Computed values

r²SCAN+D3(BJ) run on potassium gold copper sulfide K2AuCuS2 (No. 12) finished: calculated lowest direct band-gap energy E_dir = 1.628 eV
GGA-PBEsol run on ordered ScAl0.5Ga0.5 (No. 123) finished: electronic density of states near the Fermi level (within about 0.2 eV) = 0.418 states/eV per atom, ⟨vF⟩ = 3.892 10⁵ m/s, Voigt–Reuss–Hill shear modulus = 38.62 GPa, E_VRH = 100.1 GPa, elastic tensor component C11 = 169.1 GPa, elastic tensor component C12 = 0.88 GPa
r²SCAN run on beryllium cadmium sulfide BeCd4S5 (No. 82), under an applied pressure of 0.5 GPa finished: volumetric change = -0.725 %
r²SCAN run on magnesium germanide MgGe2 (No. 166) finished: unit cell dimension a = 3.926 Å, length of lattice vector c = 14.00 Å, mass per unit volume = 4.520 g cm⁻³, average distance from each atom to its closest neighbor = 2.652 Å, average bond length from Mg to its 8 closest atoms = 2.878 Å
rVV10 run on ScLuCF2 (No. 12) finished: bulk modulus B0 = 61 GPa
WC run on intermetallic Ti2WIn (No. 123), under uniaxial strain of +3% in the [110] direction finished: electronic density of states near the Fermi level (within about 0.2 eV) = 0.666 states/eV per atom, ⟨vF⟩ = 3.252 10⁵ m/s
HSE run on SrAg2Te2 (P-3m1) finished: formation energy from the elements = -0.90 eV atom⁻¹
r²SCAN+D4 run on rubidium silver telluride RbAg3Te2 (No. 164), (0001) biaxial strain, ε = +1.6% (remark: without LO-TO splitting) finished: top zone-centre optical mode = 224 cm⁻¹
SevenNet-l3i5 (machine-learned potential) run on MgNi2Ga (P4/mmm) finished: lowest zone-center optical phonon frequency (negative if imaginary) = 144.0 cm⁻¹
HSE06+BSE run on Cs3SbF6 (No. 146) finished: binding energy E_bind of the lowest momentum-direct exciton = 1.696 eV, lowest bright exciton energy = 4.259 eV, BSE refractive index at 589 nm = 1.668
r²SCAN+D3(BJ)-ATM run on intermetallic HfPdIn (No. 63) finished: electronic density of states near the Fermi level (within about 0.2 eV) = 0.537 states/eV per atom
r²SCAN+rVV10 run on GeVAsO6 (No. 149) finished: formation energy from the elements = -1.68 eV atom⁻¹
PET-OMAD-S (machine-learned potential) run on Li2HF (No. 12) finished: volume per atom = 8.0 Å^3/atom
SevenNet-0 (machine-learned potential) run on magnesium beryllium zinc sulfide MgBeZn2S4 (No. 156) finished: Voigt–Reuss–Hill shear modulus = 26.74 GPa, E_VRH = 70.79 GPa, elastic tensor component C11 = 103.4 GPa, elastic tensor component C12 = 51.18 GPa, elastic tensor component C13 = 41.01 GPa, elastic tensor component C33 = 128.9 GPa
MACE-MPA-0 (machine-learned potential) run on ordered Cs0.5Rb0.5ZnBi (No. 99) finished: formation energy from the elements = -0.26 eV atom⁻¹
GGA-PBEsol run on sinoite (Si2N2O) (remark: without LO-TO splitting) finished: top zone-centre optical mode = 1059 cm⁻¹